DFT results

Crystal; Space group; System; Method; Result
AlIn3SbN3; R3m; -; DFT (PBEsol); density of states within about 0.2 eV of the Fermi level 0.305 states/eV per atom
MoReTe4; P-6m2; pressure: 4 GPa; DFT (PBE); density of states within about 0.2 eV of the Fermi level 0.638 states/eV per atom
LaLi2; P6/mmm; -; rSCAN; "density of states within about 0.2 eV of the Fermi level 0.974 states/eV per atom; mean Fermi velocity 3.792 10⁵ m/s"
TaTiGeSi3; C2; same cell size and shape as HfTiGeSi3; DFT (PBE); density of states within about 0.2 eV of the Fermi level 0.306 states/eV per atom
Cr2HfTiN4; P2/m; +2.4% shear, axes [100] and [010]; DFT (PBE); "density of states within about 0.2 eV of the Fermi level 0.256 states/eV per atom; spin polarisation near the Fermi level -69.85 %; largest spin moment on one atom 2.330 μB; energy relative to the unstrained cell 2.866 meV/atom; shear stress 3.939 GPa"
LaCd4; I4/mmm; +5.4% shear strain between [100] and [001]; DFT-LDA; "density of states within about 0.2 eV of the Fermi level 0.724 states/eV per atom; energy relative to the unstrained cell 6.040 meV/atom; shear stress 1.481 GPa"
ordered NiGe0.5Si0.5; P2_1/m; -0.8% (100) biaxial strain; r2SCAN meta-GGA; density of states within about 0.2 eV of the Fermi level 0.270 states/eV per atom
FeNiBP; Pm; pressure: 8 GPa; DFT (PBEsol); density of states within about 0.2 eV of the Fermi level 0.548 states/eV per atom